Computed values

DFT-r2SCAN gives self-trapped holes (a peroxide at charge +2) in amorphous InGaZnO4 of low density (5.24 g/cm³) (charge +2, as a peroxide ion, with O bonded to In at 2.13 Å, Zn at 2.16 Å, and O bonded to In at 2.09 Å, Zn at 2.10 Å) (remark: a learned potential made the glass; the holes would rather be in the valence band) a length of the O-O bond of 1.498 angstrom, a harmonic frequency of the defect's highest localized mode with the host clamped of 844 cm⁻¹ and a Bader charge averaged over those O atoms of -0.69 e.

r2SCAN on r2SCAN+rVV10 geometries predicts that an S atom (bonded to H and C, and to Si of the surface) of intact adsorbed HexSH on dried non-crystalline SiO2 with strained, surface-exposed Si and free OH at an areal density of 1.4 nm⁻² (at a coverage of 0.69/nm²) (remark: one small patch, and a learned potential made the glass; the surface is metastable, as it has a lower form) has a ground-state Bader charge of S of -0.11 e, a Q_Bader of S (final state, incl. core-hole charge) of -0.12 e and a number of electrons gained by the adsorbate on core-hole formation from Bader analysis, which overestimates the charge transfer of 0.17.

r2SCAN+rVV10 gives the reaction Si(OH)(OtBu)3 → Si(OtBu)3* + OH* (Si(OH)(OtBu)3 = tris(tert-butoxy)(hydroxy)silane) on Ru (0001), bare (1.01 nm² surface unit cell) (remark: not checked against measurements) a ΔE, separated reactants → adsorbed products, annealed surface of -2.10 eV.

transition-state theory on rev-vdW-DF2//r2SCAN+rVV10 gives the reaction MoOF5* + H2 → MoHOF4* + HF on a-HfO2 surface (6.7 OH·nm⁻²) in the final state of MoF6 → MoF5* + F* (whose relaxed geometry includes transfer of one O from the surface to Mo) (at a gas pressure of 10 Pa, in a 1.19 nm² simulation cell) (remark: not checked against measurements; a higher saddle may lie on the way; an unconfirmed saddle; one patch of a glass that a learned potential made; the precursor's own reaction is doubtful; with estimated vibrations) a log10 of the net rate per site in s⁻¹ at 150 °C, ignoring competing reactions of -13.1, a log10 of the net rate per site in s⁻¹ at 250 °C, ignoring competing reactions of -9.8, a log10 of the net rate per site in s⁻¹ at 350 °C, ignoring competing reactions of -7.6 and a log10 of the net rate per site in s⁻¹ at 450 °C, ignoring competing reactions of -6.0.

r2SCAN+rVV10 gives the reaction C7H5O2* + H* → PhCOOH at a full inhibitor layer of benzoic acid (bound by PhCOOH + NH2* → C7H5O2* + NH3; 4.3 per nm²) on amorphous Si3N4 with 4.3 NH2 and 4.3 NH per 100 Å² of surface (1.16 nm² surface unit cell) (remark: one patch of a glass that a learned potential made; the saddle may be that of another motion; the slab has a lower form) a Bader net atomic charge of the reacting Si at the saddle point of 3.15 e, a Bader net atomic charge of the reacting N at the saddle point of -2.25 e and a Bader net atomic charge of the reacting H at the saddle point of 0.61 e.

RPA@PBEsol//r2SCAN+rVV10 predicts that atomic Cl adsorbed on W(110), with half a layer of O in threefold hollows (2×1) (surface coverage 0.88 /nm²) (remark: not checked against measurements) has an electronic adsorption energy ΔE_ads, exothermic negative of -3.40 eV.

DFT-PBEsol predicts that vacancy-compensated Sm-doped Pca2₁ Hf0.5Zr0.5O2, Sm on 6.25% of cation sites and vacancies on 1.56% of O sites (unstressed, disorder represented by a single Hf15Zr15Sm2O63 quasirandom cell) (remark: not checked against measurements) has a mean optical dielectric constant of 5.27.